Calculated properties

Compound  Case  Theory  Remark  Ni 2p3/2 binding energy shift relative to the substrate peak [eV]  Ni 2p3/2 initial-state shift vs. the substrate line [eV]  Final-state term of ΔE<sub>B</sub>(Ni 2p3/2) relative to the substrate peak [eV]
bare NiSi(010), in the setting Pnma, whose b is the shortest axis  surface Ni atom (bonded to 5 Si, and to C and Al of the adsorbate; 0.2 Å above the adsorbate-free surface's top heavy atom) beside intact adsorbed AlMe3, coverage 0.89 per nm²  r2SCAN ΔSCF on r2SCAN+rVV10 geometries  its lab check passed, but had no case like this; the thin slab distorts; the surface is metastable, as it has a lower form; at best metastable, as a reacted form is lower  -0.74  -0.43  -0.31